Computed values

intermetallic Mg2NiAu4 in I4/mmm; r²SCAN; enthalpy of formation -0.34 eV per atom
NiRhAl2 in P3m1; optB88-vdW; enthalpy of formation -0.29 eV per atom
aluminum vanadium oxide (AlVO4) in P2/c; MS0; enthalpy of formation -2.78 eV per atom
lead hafnium oxide (Pb2HfO4) in P42/mbc; MACE-MPA-0 (machine-learned potential); enthalpy of formation -2.32 eV per atom
Cs2Na3LiAsP in Pm; WC; enthalpy of formation -0.45 eV per atom
tungsten titanium carbide (W3TiC4) in Amm2; HSE06; enthalpy of formation -0.17 eV per atom
IrIn2 in I4/mcm; vdW-DF3-opt2; enthalpy of formation -0.14 eV per atom
copper yttrium sulfide (CuY2S3) in P-3m1; SevenNet-l3i5 (machine-learned potential); enthalpy of formation -1.49 eV per atom
CsCaCO3F in P-6m2; RPA@r2SCAN; enthalpy of formation -2.56 eV per atom
niobium germanide (NbGe2) in I4/mmm; PBEsol; enthalpy of formation -0.37 eV per atom [experimental value: NbGe2 (hexagonal, P6222): formation enthalpy -87.1 kJ/mol (298 K, derived from disproportionation temperature and thermodynamic data)]
magnesium cobalt nickel carbide (MgCoNi2C) in P4/mmm; RPA@r2SCAN; enthalpy of formation -0.06 eV per atom
SnPdTe3S in Cm; BEEF-vdW; enthalpy of formation -0.11 eV per atom
tin molybdenum sulfide (SnMoS4) in R3m; r2SCAN+rVV10; enthalpy of formation -0.57 eV per atom
intermetallic Ru2NiAl3 in Cmmm; LDA; enthalpy of formation -0.72 eV per atom
Sn2S2SeTe in P3m1; r2SCAN+rVV10; enthalpy of formation -0.39 eV per atom
intermetallic CuNi2Al3 in P4/mmm; PBEsol; enthalpy of formation -0.54 eV per atom